{"compound": "gas-phase dissociation Cu(hfac)2⁻ → Cu(hfac) + hfac⁻", "system": "hfac: hexafluoroacetylacetonato", "method": "ωB97M-V//ωB97X-D3(BJ)", "remark": "not checked against measurements", "ΔE of dissociation at 0 K [eV]": 2.11}
{"compound": "zircon-type ZrSiO4", "system": "Y-on-Zr substitution adjacent to interstitial H, charge 0, C1 symmetry, atom: the defect's H, with 1 O as neighbours", "method": "DFT (r2SCAN)", "remark": "the structure may be metastable in r2SCAN", "highest single-atom vibrational wavenumber with all other atoms frozen [cm-1]": 3128, "Einstein wavenumber along the intermediate principal axis (all other atoms fixed) [cm-1]": 1211, "Einstein wavenumber along the softest principal axis (all other atoms fixed) [cm-1]": 736}
{"compound": "fluorinated monoclinic HfO2(-111), with 18.3 F per nm², after adding 6.1 HF per nm²", "system": "one impact of a neutral 25 eV Ar atom, at normal incidence, lateral offsets 1.12 Å from H (2.2 Å down from the top) and 0.58 Å from O (2.9 Å down from the top), surface at 0 K", "method": "r2SCAN molecular dynamics", "remark": "not checked against measurements; one trajectory, not a mean", "number of ruptured substrate bonds in the final configuration": 0.00}
{"compound": "surface reaction NH3(ads) → NH2(ads) + H(ads) on Cp-covered Ir(111) (1.9 Cp nm⁻²)", "system": "supercell area of 1.61 nm²", "method": "harmonic transition-state theory on RPBE//rev-vdW-DF2", "remark": "the layer has a lower arrangement that the search missed", "log10 of the forward rate coefficient in s⁻¹ at 200 °C": 1.9, "log10 of the forward rate coefficient in s⁻¹ at 300 °C": 3.7, "log10 of the forward rate coefficient in s⁻¹ at 400 °C": 5.1}
{"compound": "α-cristobalite SiO2(101) with 4.9 single silanols per nm²", "system": "reaction La-O-H* + SiCl4 → La-O-SiCl3* + HCl (next cycle's ligand exchange; following O-H* + LaCp3 → O-La(C5H5)2* + CpH and then O-La(C5H5)2* + H2O → O-La(C5H5)(OH)* + CpH and then O-La(C5H5)(OH)* + H2O → O-La(OH)2* + CpH; the grafted La is bonded to two O and two OH of the surface), 1.63 nm² cell", "method": "r2SCAN+rVV10", "remark": "not checked against measurements; the starting surface has a lower form", "E(pre-reaction complex) − E(surface) − E(gas-phase reactant) [eV]": -1.34, "energy of the separated products relative to the separated reactants [eV]": -1.00, "energy of the adsorbed products relative to the separated reactants, prior to desorption [eV]": -1.36, "ΔE for desorption of the volatile product [eV]": 0.36}
{"compound": "clean (10-10) facet of wurtzite-phase ZnO", "system": "reaction Ti(OiPr)4 → Ti(OiPr)3* + OiPr* (dissociative adsorption), 1.34 nm² supercell", "method": "r2SCAN+rVV10", "remark": "not checked against measurements", "adsorption energy before reaction, E(adsorbed) − E(separated) [eV]": -3.75, "reaction energy ΔE, separated reactants → product [eV]": -2.89, "reaction energy ΔE, separated reactants → product, at the most favorable site found [eV]": -3.63}
{"compound": "adsorbate-free amorphous InGaZnO4", "system": "one impact of a neutral 35 eV Ar atom, perpendicular impact, aimed 0.86 Å laterally from an O atom 2.0 Å beneath the top and 1.02 Å from a Zn atom 2.0 Å beneath the top, 0 K slab, at the instant of greatest force on the projectile", "method": "r2SCAN molecular dynamics", "remark": "one trajectory, not a mean; a learned potential made the glass", "projectile force F_proj [eV/Å]": 52.4, "projectile–Zn nearest-neighbor distance [Å]": 1.48, "instantaneous penetration depth of the projectile from the topmost host atom (negative above it) [Å]": 1.09, "kinetic energy of the projectile [eV]": 8.06}
{"compound": "the third intermediate in the aqueous cleavage of the Si-N bond of SiF3-NHSiH3 (a cluster model of silicon nitride) by F⁻", "system": "6 further explicit waters, etchant at 1 mol/L, associative path; at this point: adduct", "method": "B3LYP-D4/C-PCM", "Si–N distance to the leaving group [Å]": 1.960, "d(Si–O) of the new bond [Å]": 1.819, "bond angle between the newly attached and departing groups [degrees]": 90}
{"compound": "Nb on W's site beside Cl on S's site in free-standing monolayer 2H-WS2", "method": "dielectric-dependent range-separated hybrid r2SCAN", "remark": "such values missed their lab check", "(−1/0) defect level above the top of the valence band [eV]": 2.78, "(−1/0) defect level below the bottom of the conduction band [eV]": 0.15, "Fermi-level position of the 0/-1 charge-state transition, with the vacuum level as zero [eV]": -3.65}
{"compound": "HCOOH* → COOH* + H* on Ru(0001) precovered with 4.9 C2H5/nm²", "system": "supercell area of 1.02 nm²", "method": "r2SCAN+rVV10//rev-vdW-DF2", "remark": "not checked against measurements; the layer has a lower arrangement that the search missed; the search may have missed a lower arrangement of the layer", "reaction energy with each species adsorbed separately [eV]": -0.91}
{"compound": "gaseous InH2(SMe)", "system": "name: dihydrido(methanethiolato)indium", "method": "G0W0@ωB97X-D3(BJ)//ωB97X-D3(BJ)", "remark": "not checked against measurements", "ionisation energy of occupied level 8, counted from the highest, degenerate levels grouped [eV]": 19.8, "ionisation energy of occupied level 9, counted from the highest, degenerate levels grouped [eV]": 24.0, "ionisation energy of occupied level 10, counted from the highest, degenerate levels grouped [eV]": 24.7, "ionisation energy of occupied level 11, counted from the highest, degenerate levels grouped [eV]": 24.7}
{"compound": "an interstitial O2 molecule in amorphous In-Ga oxide (In:Ga = 3:1)", "system": "at a site beside a void where it rests at charge 0 as a triplet O2 molecule, with O bonded to In at 2.36 Å, and O bonded to In at 2.50 Å", "method": "DFT (r2SCAN)", "remark": "a learned potential made the glass; not checked against measurements, and a related check on crystals missed; one site in one model; includes a lasting rearrangement of the glass", "(−2/−1) defect level below the bottom of the conduction band [eV]": 0.23}
{"compound": "(0001)-oriented α-Al2O3 with a hydroxylated surface, 15.3 bridge-bonded OH per nm²", "system": "reaction O-AlH2(NEtMe2)* + H2O → O-AlH(OH)(NEtMe2)* + H2 (co-reactant's ligand exchange; following O-H* + AlH3(NEtMe2) → O-AlH2(NEtMe2)* + H2; the grafted Al is bonded to one O and one OH of the surface), 1.37 nm² supercell", "method": "transition-state theory on r2SCAN+rVV10", "remark": "this method missed its lab check on barriers; other bonds change too", "log10 k (s⁻¹) for barrier crossing from the adsorbed state, 400 °C": 9.4}
{"compound": "the sublimation 1/2 Ti2(C7H12N3)4(NtBu)2(s) → TiC18H33N7(g) (C7H12N3 has SMILES C1CN=C2[N-]CCCN2C1)", "system": "molecular crystal, space group Pbca, 4 formula units per primitive cell", "method": "r2SCAN-D4//rev-vdW-DF2", "remark": "the same calculation in rev-vdW-DF2 missed its lab check on differences between like compounds", "ΔE_sub (static, no vibrations) [kJ/mol]": 189.2, "ΔH_sub(298 K) estimated as ΔE_static − 2RT [kJ/mol]": 184.2}
{"compound": "amorphous In-Zn oxide (In:Zn = 1:2)", "system": "In atom (bonded to 6 O at 2.18 to 2.29 Å), defect-free, quenched sample 6", "method": "r2SCAN with semicore states", "remark": "such values missed their lab check, which had only other elements; a learned potential made the glass", "nuclear quadrupole interaction constant C_Q(¹¹⁵In) [MHz]": -174}
{"compound": "HZO", "space_group": "Pc, no. 7", "system": "F-on-O substitution adjacent to a La-on-Hf substitution, alloy with ordered site occupancies, energetically preferred defect structure taken separately for each charge", "method": "DD-r2SCAN", "remark": "not checked against measurements", "lowest eigenvalue of the elastic dipole tensor in charge state -2, with the Fermi level at the VBM (positive for lattice expansion) [eV]": 16.5, "second-largest principal value of the elastic dipole tensor P_ij at q = -2 with the Fermi level at the valence band edge (positive sign for expansion) [eV]": 24.9, "P_max(q = -2, E_F = E_VBM), largest eigenvalue of the elastic dipole tensor (positive = expansion) [eV]": 36.8}
{"compound": "Si3N4/GaN structure with polar interfaces", "system": "Ga atom (bonded to 4 N at 1.92 to 1.93 Å; 1.9 Å from the defect's centre; 1.5 Å into the GaN from the interface at the N face (000-1) of GaN) at an N dangling bond (backed by three Ga) (charge 0; spin moment 1 μB; 1.0 Å into the GaN from the interface at the N face (000-1) of GaN) in a stack", "method": "hybrid DFT (HSE06)", "remark": "one small model of the interface", "IAO-derived net atomic charge q(Ga) in the ground state [e]": 0.85}
{"compound": "near-interfacial In_i defect in an a-Al2O3/a-InGaZn4O7 stack", "system": "in a-InGaZn4O7, 1.6 Å from interface 2, nearest neighbours 5 O (q = +3) and 4 O + 1 Zn (q = +1)", "method": "DFT (r2SCAN)", "remark": "one site in one model; one charge is only metastable; the glass itself may hold the carrier; includes a wider rearrangement of the stack; the defect moves or rebonds away from this site; not converged with the cell's size; its depth differs with its charge; the same calculation in HSE06 missed its lab check", "(+3/+2) charge transition level above the a-InGaZn4O7 VBM [eV]": 1.93, "(+3/+1) charge transition level above the a-InGaZn4O7 VBM [eV]": 1.65}
{"compound": "H3PO4-aided aqueous reaction of water with the SiCN model cluster SiF3-NHCH3 that breaks the Si–N bond", "system": "3 additional explicit water molecules, 1 M etchant, associative mechanism", "method": "PBE0-D3(BJ)/SMD//B3LYP-D4", "remark": "this method missed its lab check; ωB97M-V's Si-N barriers are far below those from measured etch rates", "free energy of activation ΔG_act (25 °C, max. rise from reactants or any prior minimum) [kJ/mol]": 54.4, "log10 of the per-bond transition state theory rate in s⁻¹ at 25 °C in 1 M etchant": 3.3}
{"compound": "Ge(100)-(2×1), with one H on each dimer atom", "system": "etch step (*Ge)2(*GeH)Ge• + C2F6(g) → (*Ge)2(*GeH)GeF + CF3(CF2)(g) (the dangling bond taking F from C2F6), 1.28 nm² cell", "method": "transition-state theory on HSE06-D3(BJ)//r2SCAN+rVV10 with a ωB97M-V cluster correction", "remark": "r2SCAN+rVV10 missed its lab check on barriers; semilocal DFT tends to lower or remove radicals' barriers", "log10 of the elementary-step rate per free surface site in s⁻¹ from the gas at p = 1 Torr and T = 25 °C": -23.7, "log10 of the elementary-step rate per free surface site in s⁻¹ from the gas at p = 1 Torr and T = 250 °C": -12.4, "log10 of the elementary-step rate per free surface site in s⁻¹ from the gas at p = 1 Torr and T = 600 °C": -6.1, "log₁₀ of the surface reaction rate constant k (s⁻¹) from the adsorbed state at 25 °C": -15.5, "log₁₀ of the surface reaction rate constant k (s⁻¹) from the adsorbed state at 250 °C": -3.1}
{"compound": "gas-phase proton-transfer reaction Ru(OH)2F3 + H2O → Ru(OH)3F2 + HF", "method": "transition-state theory with Eckart tunneling on r2SCAN-D4//ωB97X-D3(BJ)", "remark": "the same calculation in ωB97M-V missed its lab check on rates", "base-10 logarithm of the limiting high-pressure rate constant k_∞ in cm³ molecule⁻¹ s⁻¹ at 100 °C": -12.7, "base-10 logarithm of the limiting high-pressure rate constant k_∞ in cm³ molecule⁻¹ s⁻¹ at 200 °C": -12.9, "base-10 logarithm of the limiting high-pressure rate constant k_∞ in cm³ molecule⁻¹ s⁻¹ at 300 °C": -13.0, "base-10 logarithm of the limiting high-pressure rate constant k_∞ in cm³ molecule⁻¹ s⁻¹ at 400 °C": -13.0}
{"compound": "silicon carbide", "space_group": "P63mc, no. 186", "system": "interstitial nitrogen at the basal 90° Shockley partial with an carbon core, 4H polytype, Burgers vector 1/3⟨1-100⟩, line along ⟨11-20⟩, glide plane (0001), core structure: glide set, with the single-period reconstruction, one defect per 12.3 Å of line", "method": "DFT (r2SCAN)", "remark": "this method missed its lab check in Si; the core shifts or is rebuilt, so it depends on the defects' spacing", "dislocation binding energy with the Fermi level at the middle of the band gap, positive if attractive, defect charge 0 in the bulk and +1 at the dislocation core [eV]": 5.99, "segregation energy to the dislocation for charge state +1, sign chosen so that positive means attraction [eV]": 6.72, "segregation energy to the dislocation for charge state 0, sign chosen so that positive means attraction [eV]": 5.77, "segregation energy to the dislocation for charge state -1, sign chosen so that positive means attraction [eV]": 5.26}
{"compound": "Sn on Zn's site near the interface of amorphous Al2O3 on ZnO(11-20)", "system": "2.3 Å into the ZnO from interface 1", "method": "TASK", "remark": "one site in one model; shallow levels aren't counted", "stable defect charge at E_F − E_V = 0, with E_V that of ZnO [e]": 2, "most stable defect charge when the Fermi energy is at the bottom of the ZnO conduction band [e]": 0.00}
{"compound": "aqueous cleavage of the Ga-O bond of Ga(OH)2(H2O)-OIn(OH)2(H2O) (a cluster model of an oxide of In, Ga, Zn or Sn, such as IGZO or ITO) by HF with H3O⁺", "system": "with 3 extra waters treated explicitly, 1 mol L⁻¹ preassembled etchant, metal first coordinates the incoming group", "method": "ωB97M-V/C-PCM//B3LYP-D4", "remark": "this method missed its lab check; includes the metal's uptake of water; the metal may hold too few waters; forms with a further bridge, which can be much lower, were left out", "ΔG of the reactant complex vs. separated reactants (25 °C) [kJ/mol]": -129.9, "relative Gibbs energy of TS1 (Ga-F formation, 25 °C, separated reactants taken as zero) [kJ/mol]": -100.6, "ΔG(separated reactants → intermediate) at 25 °C, with the bond still intact and a new ligand other than water on the metal [kJ/mol]": -138.7, "Gibbs free energy of TS2 (Ga–O bond cleavage) relative to the separated reactants at 25 °C [kJ/mol]": -101.2, "relative Gibbs energy of the post-reaction complex (25 °C, separated reactants as zero) [kJ/mol]": -130.4}
{"compound": "Nb2N", "space_group": "P-31m", "system": "Rh migration by the vacancy mechanism, on Nb's site, paired with a vacancy of Nb", "method": "PBEsol on r2SCAN geometries", "remark": "the same calculation in r2SCAN missed its lab check", "activation energy for diffusion with a frozen-in vacancy concentration [eV]": 2.53}
{"compound": "rock salt ZnO with Li on 16.7% of the cation sites and Al on 16.7% of the cation sites", "system": "stress-free, one quasi-random Zn32Li8Al8O48 cell", "method": "r2SCAN+rVV10", "remark": "this method missed its lab check", "energy relative to the wurtzite phase [meV per formula unit]": 29.9}
{"compound": "rhombohedral lanthanum aluminate", "space_group": "R-3c, no. 167", "system": "N-on-O substitution adjacent to interstitial H, most favourable atomic arrangement for each defect charge", "method": "hybrid DFT (HSE06)", "remark": "rough, as the host's stress is far from linear; the pair may not be bound; a charge isn't stable at this strain; not checked against measurements", "ε(0/-2) − E_VBM for the lowest-energy orientation under [100] uniaxial stress at -1% strain [eV]": 5.066}
{"compound": "amorphous InGaZnO4 with one added Ge atom", "system": "charge state q = +4, arithmetic mean over cells", "method": "DFT (r2SCAN)", "remark": "not checked against measurements; a learned potential made the glass; a lower path may be missing; charge or spin leaves the guest in some cells", "diffusion barrier for 10 Å of travel starting at the global-minimum site [eV]": 4.03}
{"compound": "Ti2AlN", "space_group": "P63/mmc, no. 194", "system": "MAX phase, shear on the (0001) plane in the [1-100] direction, all other stress components relaxed", "method": "DFT (r2SCAN)", "relative volume change at 13.1% shear strain [%]": 1.2, "relative volume change at 13.6% shear strain [%]": 1.2, "relative volume change at 14% shear strain [%]": 1.3}
{"compound": "a shorted capacitor of polar (Pca21) Hf0.5Zr0.5O2 (111) between Pt(111) electrodes", "system": "6 cation planes thick, ordered alloy, fcc Pt strained to fit the film, abrupt single-domain model, polarization counted from cubic fluorite, with 1/2 H added for each outermost cation at its top interface, polarized away from the top interface, at the interface that the polarization points away from", "method": "r2SCAN+rVV10", "remark": "not checked against measurements", "distance along the interface normal from the film's last cations to the 1st electrode layer [Å]": 3.23, "vertical buckling in the electrode's terminating layer at the interface [Å]": 0.17, "total Bader charge in the interface-side half of the electrode slab [e/nm²]": -0.26, "average Bader charge per H atom in the film's outermost H layer [e]": 0.24, "average Bader charge per O atom in the film's outermost O layer [e]": -1.25, "maximum height of the film's H atoms above its outermost cation plane [Å]": 1.73}
{"compound": "first reaction intermediate formed when H3PO4 breaks the Si-O bond of Si(OH)3-OSiH3 (a model cluster for SiO2) in water", "system": "6 further explicit waters, etchant at 1 mol/L, associative path; at this point: adduct", "method": "ωB97M-V/SMD//B3LYP-D4", "Wiberg bond index of the Si–O bond to the leaving group": 0.57, "IAO net charge q(Si) of the central atom [e]": 1.86, "IAO partial charge of the leaving oxygen atom [e]": -1.04}
{"compound": "initially clean Cu2O(111) with 9.7 adsorbed HBr molecules per nm²", "system": "reaction HBr(g) → HBr(surface, split or whole), 1.24 nm² supercell", "method": "HSE06//r2SCAN+rVV10", "remark": "not checked against measurements; a rebuilt layer, which a real surface needn't reach", "average ΔE of reaction over the coverage range from zero to the present coverage [eV]": -1.44, "average reaction energy from 7.3 per nm² to this coverage [eV]": -0.89}